CCSD(T)//ωB97X-D3(BJ) predicts that gaseous InEtCl2 (name: dichloro(ethyl)indium) (remark: not checked against measurements) has a vertical ionization energy of 10.35 eV, an adiabatic ionization energy of 9.42 eV, a vertical electron affinity of 0.27 eV, an adiabatic electron affinity of 1.62 eV and an anion vertical detachment energy of 2.59 eV.

PBE0-D3(BJ)//ωB97X-D3(BJ) predicts that gaseous MoO2FCl (name: chlorofluorodioxomolybdenum) (remark: not checked against measurements) has a vertical ionization energy of 12.04 eV, an adiabatic ionization energy of 11.70 eV, a vertical electron affinity of 1.55 eV, an adiabatic electron affinity of 2.32 eV and an anion vertical detachment energy of 2.98 eV.

r2SCAN-D4//ωB97X-D3(BJ) gives gaseous InCl(NMe3) (name: chloro(trimethylamine)indium) (remark: not checked against measurements) a vertical ionization energy of 7.90 eV, an adiabatic ionization energy of 7.63 eV, an adiabatic electron affinity of 0.26 eV and an anion vertical detachment energy of 0.38 eV.

r2SCAN-D4//ωB97X-D3(BJ) gives gaseous InMe(iPr) (name: isopropyl(methyl)indium) (remark: not checked against measurements) a vertical ionization energy of 6.62 eV, an adiabatic ionization energy of 5.76 eV, a vertical electron affinity of 0.80 eV, an adiabatic electron affinity of 1.20 eV and an anion vertical detachment energy of 1.36 eV.